MgAl4 in I4/mmm, #139 | r²SCAN | crystal density 2.58 g/cm3 | energy above the lowest-energy combination of other phases 26 meV atom⁻¹ | cohesive energy of the solid 3.20 eV atom⁻¹ | density of states at the Fermi energy 0.38 per eV per atom
Ti2AlN in P63/mmc | r²SCAN | crystal density 4.35 g/cm3 | energy above the lowest-energy combination of other phases -41 meV atom⁻¹ | cohesive energy of the solid 5.73 eV atom⁻¹ | density of states at the Fermi energy 0.46 per eV per atom [experiment: density 4.3 g/cm³]
AgBSe2 in I-42d | r²SCAN | crystal density 6.01 g/cm3 | energy above the lowest-energy combination of other phases 54 meV atom⁻¹ | cohesive energy of the solid 3.66 eV atom⁻¹
RhIr2 in Pnma, #62 | HSE | crystal density 19.50 g/cm3 | energy above the lowest-energy combination of other phases 113 meV atom⁻¹
Ba2HgSbO6 in Fm-3m, #225 | r²SCAN+rVV10 | crystal density 7.82 g/cm3 | energy above the lowest-energy combination of other phases 59 meV atom⁻¹ | cohesive energy of the solid 4.48 eV atom⁻¹ | density of states at the Fermi energy 0.26 per eV per atom
Mo9TcGe2B4 in Cm, #8, without spin polarization | r²SCAN | crystal density 9.34 g/cm3 | cohesive energy of the solid 5.88 eV atom⁻¹ | density of states at the Fermi energy 0.604 per eV per atom
TaIrSi in Pnma, #62, without spin polarization | HSE | crystal density 15.24 g/cm3
Ca4PbTe5 in R-3m, #166 | r²SCAN+rVV10 | crystal density 5.14 g/cm3 | energy above the lowest-energy combination of other phases 10 meV atom⁻¹ | cohesive energy of the solid 4.08 eV atom⁻¹
cesium metazirconate in Cmcm, #63 | r²SCAN+rVV10 | crystal density 5.27 g/cm3 | energy above the lowest-energy combination of other phases -82 meV atom⁻¹ | cohesive energy of the solid 5.41 eV atom⁻¹ [experiment: density 5.2 g/cm³ (orthorhombic, theoretical (X-ray) density)]
Er3Ru4Al12 in P6_3/mmc, #194 | r²SCAN | crystal density 6.52 g/cm3 | energy above the lowest-energy combination of other phases -16 meV atom⁻¹ | density of states at the Fermi energy 0.39 per eV per atom
Ti5Ge2N8 in R-3m, #166 | r²SCAN | crystal density 5.29 g/cm3 | energy above the lowest-energy combination of other phases 40 meV atom⁻¹ | cohesive energy of the solid 5.96 eV atom⁻¹ | density of states at the Fermi energy 0.32 per eV per atom
Sc3As2Se in Immm, #71 | r²SCAN | crystal density 4.92 g/cm3 | energy above the lowest-energy combination of other phases -3 meV atom⁻¹ | density of states at the Fermi energy 0.30 per eV per atom